S3 Sn1 Tl2 in C2/m, #12 was studied in r2SCAN+rVV10 and r2SCAN, where its frequency of the most intense IR-active phonon equals 348 1/cm, its absolute infrared intensity of the most intense band equals 390 km/mol, its total intensity of the IR-active modes equals 2130 km/mol and its highest infrared-active longitudinal optical mode frequency equals 380 1/cm.
Ge1 In1 S4 Y1 in P21, #4 was studied in r2SCAN+rVV10 and r2SCAN, where its frequency of the most intense IR-active phonon equals 236 1/cm, its absolute infrared intensity of the most intense band equals 403 km/mol, its total intensity of the IR-active modes equals 2609 km/mol and its highest infrared-active longitudinal optical mode frequency equals 425 1/cm.
Al1 In1 La2 O6 in P21/c, #14 was studied in r2SCAN meta-GGA, where its frequency of the most intense IR-active phonon equals 430 1/cm, its absolute infrared intensity of the most intense band equals 995 km/mol, its total intensity of the IR-active modes equals 8875 km/mol and its highest infrared-active longitudinal optical mode frequency equals 671 1/cm.
SrAl4O7 in Pmn21 was studied in r2SCAN meta-GGA, where its frequency of the most intense IR-active phonon equals 873 1/cm, its absolute infrared intensity of the most intense band equals 1174 km/mol, its total intensity of the IR-active modes equals 7249 km/mol and its highest infrared-active longitudinal optical mode frequency equals 978 1/cm.
Ge1 Mg6 O8 in Fm-3m, #225 was studied in r2SCAN meta-GGA, where its frequency of the most intense IR-active phonon equals 418 1/cm, its absolute infrared intensity of the most intense band equals 5635 km/mol, its total intensity of the IR-active modes equals 8711 km/mol and its highest infrared-active longitudinal optical mode frequency equals 721 1/cm.
Co1 In1 S3 Ti1 in P21/m, #11 was studied in r2SCAN and PBEsol+U, where its frequency of the most intense IR-active phonon equals 199 1/cm, its absolute infrared intensity of the most intense band equals 838 km/mol, its total intensity of the IR-active modes equals 3280 km/mol and its highest infrared-active longitudinal optical mode frequency equals 392 1/cm.
lanthanum heptatantalate in P-6c2, #188 was studied in r2SCAN meta-GGA, where its frequency of the most intense IR-active phonon equals 270 1/cm, its absolute infrared intensity of the most intense band equals 6421 km/mol, its total intensity of the IR-active modes equals 46799 km/mol and its highest infrared-active longitudinal optical mode frequency equals 991 1/cm.
Within r2SCAN meta-GGA, Ge1 Na1 S7 Sm3 in P63, #173 is found to have a frequency of the most intense IR-active phonon of 236 1/cm, an absolute infrared intensity of the most intense band of 1639 km/mol, a total intensity of the IR-active modes of 4952 km/mol and a highest infrared-active longitudinal optical mode frequency of 438 1/cm.
Within r2SCAN meta-GGA, B6 O18 Rh1 Sr6 Y1 in R-3, #148 is found to have a frequency of the most intense IR-active phonon of 1188 1/cm, an absolute infrared intensity of the most intense band of 8589 km/mol, a total intensity of the IR-active modes of 24479 km/mol and a highest infrared-active longitudinal optical mode frequency of 1349 1/cm.
Se2 Te1 in P1, #1 was studied in r2SCAN+rVV10 and r2SCAN, where its frequency of the most intense IR-active phonon equals 99 1/cm, its absolute infrared intensity of the most intense band equals 68.8 km/mol, its total intensity of the IR-active modes equals 300 km/mol and its highest infrared-active longitudinal optical mode frequency equals 222 1/cm.
Al1 Cu1 Se1 Te1 in I212121, #24 was studied in r2SCAN meta-GGA, where its frequency of the most intense IR-active phonon equals 307 1/cm, its absolute infrared intensity of the most intense band equals 296 km/mol, its total intensity of the IR-active modes equals 905 km/mol and its highest infrared-active longitudinal optical mode frequency equals 358 1/cm.
Ge1 O8 Sn3 in Immm, #71 was studied in r2SCAN meta-GGA, where its frequency of the most intense IR-active phonon equals 455 1/cm, its absolute infrared intensity of the most intense band equals 3065 km/mol, its total intensity of the IR-active modes equals 9358 km/mol and its highest infrared-active longitudinal optical mode frequency equals 790 1/cm.